Mn4ZnC2 (manganese zinc carbide) (Pnma), (201) surface by r2SCAN -> surface energy 1.78 J/m^2
La2TbAu2As4 (lanthanum terbium gold arsenide) (C2/m), (001) surface by r2SCAN -> surface energy 0.27 J/m^2
Cd4ZnO5 (cadmium zinc oxide) (Cmc21), (170) surface by r2SCAN+rVV10 -> surface energy 1.04 J/m^2
In2BiTe (indium bismuth telluride) (R-3m), (10-17) surface by r2SCAN+rVV10 -> surface energy 0.48 J/m^2
ScZr3N5 (scandium zirconium nitride) (Cm), (101) surface by r2SCAN -> surface energy 1.40 J/m^2
(010) intermetallic Ba3Mg2Sn3 surface (Cmcm) by r2SCAN -> surface energy 0.28 J/m^2
MnFeB (Fmmm), (101) surface by r2SCAN -> surface energy 2.41 J/m^2
PdRhTe2 (P-3m1), (10-10) surface by r2SCAN -> surface energy 0.58 J/m^2